Calculated properties

Within DD-PBE0 on HSE06 geometries, a nickel substitutional (Ni_Si) in diamond cubic Si (charge +1, spin 1/2, about C3v symmetry, nucleus: Ni with 4 Si at 2.28 to 2.29 Å, part of the defect and with the most spin) (remark: sensitive to the k-mesh) is found to have a Voronoi atomic spin population ρ of 0.273 electrons.
Interstitial Co in 4H-SiC (space group P63mc) (4H polytype, charge 0, spin 1/2, about Cs symmetry, nucleus: Si with 4 C at 1.86 to 1.98 Å and 1 Co at 2.24 Å, 2.24 Å from the atom with the most spin) was studied in DFT-HSE06 (remark: this charge is never the stable one), where its Voronoi atomic spin population ρ equals -0.009 electrons, its Ns↑ − Ns↓ in the atom's PAW sphere equals -0.001 electrons, its p-orbital spin population in the atom's PAW sphere equals -0.006 electrons and its integrated d spin density inside the atomic PAW sphere equals 0.002 electrons.